Calculated properties

According to r2SCANh, TlLaOS2 [P4/nmm] has a calculated min. direct gap of 2.08 eV, a calculated SOC-corrected band gap of 2.04 eV, a ρ_calc of 6.48 g/cc and an energy above the convex hull of competing phases of 34 meV atom⁻¹.